Within RPBE at r2SCAN's lattice, the O_i–Hf_La complex in hexagonal La2O3 (charge -1, C3 but nearly C3v symmetry, local vibrational mode: the 2nd highest of 4, mostly of atoms other than the defect's O) (remark: its lab check passed, but had no case like this; the structure may be metastable in r2SCAN) is found to have a harm. freq. of 614 cm-1.
Interstitial Pd at the perfect 60° dislocation in Si [Fd-3m] (Burgers vector 1/2⟨110⟩, line along ⟨110⟩, glide plane (111), core structure: glide set, with a 5/7 ring and its core atoms paired along the line, one defect per 15.4 Å of line) was studied in HSE06 on r2SCAN geometries (remark: the same calculation in r2SCAN missed its lab check), where its Eb to the dislocation (Eb > 0 attractive), EF − E_VBM = 0.23 eV equals 0.96 eV and its Eb to the dislocation (Eb > 0 attractive), EF − E_VBM = 0.73 eV equals 0.96 eV.
ZrCl4* → ZrCl3* + Cl* on D0₂₃-ZrAl3(110), Al-terminated was studied in r2SCAN+rVV10//rev-vdW-DF2 (remark: the same calculation in rev-vdW-DF2 missed its lab check), where its forward barrier Ea,fwd, referenced to the adsorbed reactant equals 1.13 eV and its transition-state level on the energy profile, with the gas-phase reactant as zero equals -1.47 eV.
a RuAl bicrystal (CsCl structure type) with Ru atoms replaced by W at its Σ9 (221)[1-10] symmetric tilt boundary (3.75 solute atoms per nm²) was studied in LAK + Landauer transport (remark: the same calculation in r2SCAN missed its lab check on pure metals' clean boundaries; may not be converged), where its RA_doped − RA_clean equals 0.844 fΩ m², its RA equals 1.74 fΩ m², its 1 − T̄ (T̄ = mean electron transmission probability) equals 70.6 % and its Landauer conductance per unit area equals 0.4048 ×10¹⁵ S/m².
Within ωB97X-D3(BJ), the B(CH2)(CH3)2 + HF abstraction channel of the gas-phase F + B(CH3)3 reaction is found to have a F-H bond length in the second product (bond formed by the reaction) of 0.93 Å, a Mayer bond order between the newly bonded F and H atoms in the second product of 0.97 and a net charge on F in the second product from Hirshfeld population analysis of -0.22 e.
Within optB88-vdW//rev-vdW-DF2, CH2OH on acac-precovered Ru(0001) (2.5 acac/nm²) (1.59 nm² cell, acac: acetylacetonate) (remark: the same calculation in rev-vdW-DF2 missed its lab check on clean surfaces; the clean surface's cell may differ in width) is found to have an adsorption energy difference from the bare surface (positive if weaker) of 0.01 eV.
Within r2SCAN on HSE06 geometries, the H_i–F_O complex in zircon-type ZrSiO4 (charge +1, spin 1/2, about C1 symmetry, nucleus: Si with 4 O at 1.60 to 1.73 Å, 3.11 Å from the atom with the most spin) (remark: this charge is never the stable one) is found to have an atomic spin population (Voronoi partitioning) of 0.001 electrons.
Within PBEsol with a finer k-mesh on r2SCAN+rVV10 geometries, a ferroelectric o-phase (Pca21) Hf0.5Zr0.5O2 (001) layer between two grounded Ti-terminated TiN (111) contacts (8 cation planes thick, ordered alloy, rock-salt TiN strained to fit the film, abrupt single-domain model, polarization counted from cubic fluorite, with Hf in place of all the outermost cations at its top interface, at the top electrode) (remark: the same calculation in r2SCAN+rVV10 missed its lab check; includes any change in the interface's bonding) is found to have a Φn(P away from electrode) − Φn(P toward electrode) of -0.17 eV.
The H_i–As_Te complex in zinc-blende CdTe (charge 0, atom: Cd with 1 As at 2.62 Å and 3 Te at 2.86 to 2.87 Å, 2.6 Å from the defect) was studied in PBEsol ΔSCF on r2SCAN geometries (remark: such values missed their lab check, which had only other elements), where its Cd 3d XPS chemical shift relative to the defect-free host equals -0.16 eV.
Within LDA + Kubo-Greenwood on PBEsol geometries, randomly placed Rh atoms on Ni sites in NiAl [Pm-3m] (11.8 per 100 lattice sites, or 24% of the Ni sites, atoms at rest, averaged over directions) is found to have an electrical resistivity in the T → 0 limit of 21.8 μΩ·cm and a specific residual resistivity of the defects ρ0/c of 1.8 μΩ cm per % of sites.
Within r2SCAN+rVV10, the reaction Cl* + H* → HCl(g) (recombinative desorption) at two top atoms that face each other across a trough (In-Cl and As-H) on otherwise unpassivated InAs(110) surface (1.57 nm² cell) is found to have a Bader charge of the reacting In atom at the transition state of 0.87 e, a Bader charge of the reacting As atom at the transition state of -0.73 e, a Bader charge of the reacting H atom at the transition state of 0.28 e and a Bader charge of the reacting Cl atom at the transition state of -0.50 e.
Within LAK on r2SCAN geometries, an O atom (bonded to 2 In and 2 Zn at 1.89 to 2.13 Å) in amorphous InZnO_x (In/Zn = 1/2) (defect-free, quenched sample 7) (remark: such values missed their lab check; a learned potential made the glass) is found to have a ¹⁷O C_Q of 2.28 MHz.
Within transition-state theory on r2SCAN+rVV10, the etch step CH3F(g) → CH3 (on 3 W) + F (on 1 W) (CH3F breaking its C-F bond) on W(110) at zero adsorbate coverage (1.13 nm² cell) (remark: not checked against measurements) is found to have a log10 of the rate of passing over the activation barrier in s⁻¹ per available site, gas reactant at 1 Torr, 25 °C of -1.9, a log10 of the rate of passing over the activation barrier in s⁻¹ per available site, gas reactant at 1 Torr, 250 °C of 0.5, a log10 of the rate of passing over the activation barrier in s⁻¹ per available site, gas reactant at 1 Torr, 600 °C of 2.1, a log10 k_ads→TS (s⁻¹) at 25 °C, adsorbed state as reactant of 1.3, a log10 k_ads→TS (s⁻¹) at 250 °C, adsorbed state as reactant of 6.6 and a log10 k_ads→TS (s⁻¹) at 600 °C, adsorbed state as reactant of 9.5.
Within r²SCAN, interfacial diffusion of Re along the Ti-terminated Rh(111)–TiN(111) coincidence boundary (matched at 16:13 surface cells, rotated by 13.9°, TiN strained by -0.4% and -0.4%) (remark: this method missed its lab check; an idealized interface) is found to have a relative energy of substitutional Re, referenced to the most stable Re state there of 0.00 eV.
the conversion of aqueous [Au(C2HO4)(H2O)3]²⁺ to [Au(C2O4)(H2O)2]⁺ and H⁺ accompanied by loss of one H2O (ligand, in any protonation state: oxalate) was studied in DLPNO-CCSD(T)/CBS//B3LYP-D4 plus ωB97M-V/SMD solvation with no outer waters and a literature proton hydration energy (remark: the same calculation in ωB97M-V/SMD missed its lab check; the method's mean absolute error on like measurements is 4.4 log units), where its acid ionization constant (pK_a) at 25 °C equals -22.6.
The Se_O defect in bixbyite In2O3 [Ia-3] (net spin 0 μB at charge +2 and 1 μB at charge +1) was studied in DD-r2SCAN (remark: one charge is never the lowest (negative U)), where its trap level Et − Ev (+2/+1) equals 2.39 eV and its trap depth Ec − Et (+2/+1) equals 1.13 eV.
The reaction O-H* + Ti(NMe2)4 → O-Ti(NMe2)3* + HNMe2 (first ligand exchange) on hydroxylated beta-Ga2O3 (010) surface with 5.8 terminal and 5.8 bridging OH groups per square nanometre (1.37 nm² cell) was studied in r2SCAN+rVV10, where its transition-state interatomic distance of the H–N bond made in the reaction equals 1.41 Å, its transition-state interatomic distance of the Ti–O bond made in the reaction equals 2.24 Å, its TS bond length of the O–H bond that is cleaved equals 1.12 Å, its TS bond length of the Ti–N bond that is cleaved equals 2.09 Å and its lower bound on the imaginary mode frequency at the first-order saddle point equals 517 cm-1.
hydrated F⁻ cleaving the SiH2-SiH2 Si-Si bond of ring SiH2(SiH2)5, a cluster model of amorphous silicon (3 further explicit waters, etchant at 1 mol/L, an alternative to the lowest path found, associative path) was studied in LC-ωPBE-D3(BJ)/SMD//B3LYP-D4 (remark: this method missed its lab check; rough, as a constrained structure stands in for a saddle), where its activation free energy at 25 °C (largest rise from the reactants or any earlier minimum) equals 116.0 kJ/mol.
The F_i–Ti_Hf complex in m-HfO2 (charge -2, spin 1/2, about C1 symmetry, nucleus: Ti with 7 O at 1.97 to 2.39 Å, part of the defect and with the most spin) was studied in DD-PBE0 on HSE06 geometries (remark: transition-metal guests' couplings missed their lab check; much of the isotropic part may be the PAW potential's error; the orbital term is left out, and may be large), where its A_iso(⁴⁷Ti) equals 40.4 MHz.
Within DD-PBE0 on HSE06 geometries, the Hf_Si–C_Si complex in β-Si3N4 (charge -3, spin 1/2, about C1 symmetry, nucleus: N with 1 C at 1.38 Å, 1 Si at 1.70 Å and 1 Hf at 2.03 Å, 1.38 Å from the atom with the most spin) is found to have an isotropic ¹⁴N hfcc of -1.82 MHz, a ¹⁴N dipolar HFCC A_dip (A∥ = A_iso + 2A_dip) of 4.85 MHz, a ¹⁴N quadrupole coupling constant e²qQ/h of 2.15 MHz and an atomic spin population (Voronoi partitioning) of 0.120 electrons.
Within PBEsol on r2SCAN geometries, dissolved Zn in TaN [P-6m2] (rich limits set by the pure elements or spontaneous vacancies, ignoring other compounds) (remark: the same calculation in r2SCAN missed its lab check; may not be converged with the cell's size; this route is in doubt) is found to have an activation energy for N-vacancy-mediated diffusion at equilibrium under Ta-rich conditions, referenced to the most stable site of 7.41 eV and an equilibrium Ea for N-vacancy-assisted diffusion from the ground-state site, N-rich of 15.41 eV.
Within HSE06-D3(BJ)//r2SCAN+rVV10, the etch step *ZrF2 + *O + HF(g) → *ZrF2-F + *O-H (HF splitting its H-F bond; once the site has reacted with 2 HF) on ZrO2(001) (monoclinic, clean surface) (1.07 nm² cell) (remark: the surface is metastable, as it has a lower form) is found to have a calculated electronic gap of the starting thin slab model, counting surface states of 5.07 eV, an E_HOMO − E_vac of the slab before reaction of -8.38 eV and an E_LUMO − E_vac of the slab before reaction of -3.31 eV.
An ordered monolayer of the phosphonic acid C12H11O3P (R-PO(OH)2 → RPO3H* + ½ H2, R = biphenyl-4-yl) on Au(111) (clean surface) (3.92 molecules per nm², 2 per cell) was studied in rev-vdW-DF2 (remark: not checked against measurements; without the herringbone reconstruction), where its average reaction energy per adsorbate (uncoated surface and gas as reference, negative = favourable) equals -1.01 eV, its reaction energy per unit area relative to the uncoated surface and gas-phase molecules (negative = favorable) equals -4.0 eV/nm² and its work function of the surface without the monolayer equals 5.49 eV.
The La_Zr–La_Hf complex in ordered Hf0.5Zr0.5O2 [Pc] (polar orthorhombic phase, Hf and Zr in alternate (001) planes, charge -1, spin 1/2, about C1 symmetry, nucleus: Zr with 7 O at 2.03 to 2.26 Å, 2.26 Å from the atom with the most spin) was studied in PBEsol on HSE06 geometries (remark: this charge is never the stable one; the defect's images may have set the spin's place; the isotropic part lacks core polarization), where its b(⁹¹Zr) (axial hf coupling, A∥ = a + 2b) equals -0.55 MHz.
Within HSE, the Fe_Al defect in 2H-AlN (net spin 4 μB at charge +1 and 5 μB at charge 0) (remark: such values missed their lab check) is found to have a PL FWHM (0 K, electron capture, initial charge +1) of 0.55 eV.
Within PBEsol ΔSCF on r2SCAN geometries, the V_As–Si_Al complex in B3 AlAs (charge 0, atom: Si with 3 As at 2.46 Å, part of the defect) (remark: such values missed their lab check; one k-point can split like atoms by about 0.3 eV; the frozen core may make Si's shifts 10 to 20% too large) is found to have a ΔEB(Si 2p) relative to Si_Al (q = +1) of -1.44 eV.
Within LAK on r2SCAN geometries, an In atom (bonded to 4 O; to 5 O without the defect; 2.27 Å from the defect) at an O vacancy with one H 4.2 Å away (charge -1; as H on metal; the missing O was bonded to 1 In and 2 Ga; the metals nearest to the vacant site are Zn at 1.7 Å, In at 1.8 Å, In at 2.3 Å, In at 2.4 Å and Ga at 3.5 Å) in amorphous In-Ga-Zn-O (In:Ga:Zn = 4:1:1) (remark: such values missed their lab check, which had only other elements; a learned potential made the glass; metals trap two of the electrons, and in HSE06 such forms are almost never as stable as charge +1) is found to have an indium-115 quadrupolar coupling C_Q of 271 MHz.
An O atom (bonded to 2 In and 1 Ga; 2.71 Å from the defect) at an O vacancy holding two H (charge 0; as two H on metals; the missing O was bonded to 1 In and 2 Ga; nearest metals In at 1.9 Å, Ga at 2.0 Å, Ga at 2.5 Å, Ga at 3.2 Å and Ga at 3.6 Å) in amorphous In-Ga-Zn oxide (In:Ga:Zn = 2:3:1) was studied in HSE06 on r2SCAN geometries (remark: such values missed their lab check; a learned potential made the glass; includes a lasting rearrangement of the glass), where its ¹⁷O C_Q equals 4.57 MHz.
Within r2SCAN+rVV10, the reaction Si* + 4 Hhfac(g) → Si vacancy holding 4 H + Si(hfac)4(g) at a top Si atom (originally bonded to 4 O) on amorphous SiO2 with 1.4 free OH per nm² (1.45 nm² cell) (remark: this method missed its lab check on which materials etch; a state may be metastable; another Si also takes a fifth neighbour, which the equation doesn't show; one patch of a glass that a learned potential made; the site is in a strained three-membered ring; the surface is metastable, as it has a lower form) is found to have an overall reaction energy per atom removed of -1.66 eV.
One impact of a neutral 50 eV Ar atom on monolayer graphene in vacuum (incident at 75° from the normal, on a line that passes 1.77 Å from C at the top and 1.39 Å from C at the top, slab at 0 K, depths below the host's highest atom, negative above it) was studied in r2SCAN molecular dynamics (remark: one trajectory, not a mean), where its depth z of the projectile 25.9 fs into the simulation equals -2.49 Å, its depth z of the projectile 30.1 fs into the simulation equals -2.34 Å, its depth z of the projectile 50.7 fs into the simulation equals -1.94 Å, its depth z of the projectile 69.2 fs into the simulation equals -2.20 Å, its depth z of the projectile 91.2 fs into the simulation equals -2.93 Å and its depth z of the projectile 113.1 fs into the simulation equals -3.73 Å.
An O atom (neighbours Ga at 1.87 Å (which has 4 O), In at 2.15 Å (4 O), In at 2.21 Å (6 O), In at 2.54 Å (6 O); 3.45 Å from the defect) at an O vacancy holding one H (charge 0; as H on metal; the missing O was bonded to 1 In, 1 Ga and 2 Zn; nearest metals Ga at 1.8 Å, Zn at 1.9 Å, Zn at 2.2 Å, In at 2.4 Å and Zn at 3.4 Å) in a-InGaZnO4 cooled at a rate of 270 × 10¹² K/s was studied in HSE06 on r2SCAN geometries (remark: a learned potential made the glass; it may ionize in a larger cell; this form is never the stable one in HSE06), where its l = 0 component of the spin population in the atom's PAW augmentation sphere equals 0.008 electrons and its p-orbital spin population in the atom's PAW sphere equals 0.039 electrons.
a short-circuited Ru(0001)/HfO2(111)/Ru(0001) capacitor with a polar Pca2_1 film (6 cation planes thick, hcp Ru strained to fit the film, abrupt single-domain model, polarization counted from cubic fluorite, with 1/2 O added for each outermost cation at its top interface, polarized toward the top interface) was studied in LDA on r2SCAN+rVV10 geometries (remark: not checked against measurements; includes any change in the interface's reconstruction), where its energy of the oxidized interface relative to the stoichiometric one (uncorrected, referenced to O2 at 0 K) equals -3.51 eV per O added.